## clean TiN(100) slab, surface Ti atom (bonded to 5 N, and to N of the adsorbate; 0.1 Å above the adsorbate-free surface's top heavy atom; one of 4 alike) beside the adsorbed product of the step Hf(NMe2)3* → Hf(NMe2)2* + NMe2* (earlier: Hf(NMe2)4 dissociates at its bond to NMe2), coverage 0.86 per nm²
RPBE ΔSCF on r2SCAN+rVV10 geometries results
remark: its lab check passed, but had no case like this; the program warned about the relaxation's electronic state; the product may have lower forms
binding energy offset of the titanium 2p3/2 photoemission peak from the substrate's own peak: 0.08 eV

## anatase TiO2(001) hydroxylated to 4.7 terminal OH groups/nm², surface Ti atom (bonded to 5 O, and to N of the adsorbate; 1.6 Å below the adsorbate-free surface's top heavy atom; one of 2 alike) beside intact adsorbed N2H4, coverage 0.78 per nm²
PBEsol ΔSCF on r2SCAN+rVV10 geometries results
remark: the real surface's full reconstruction is left out; less sure for a transition metal in a compound
binding energy offset of the titanium 2p3/2 photoemission peak from the substrate's own peak: -0.07 eV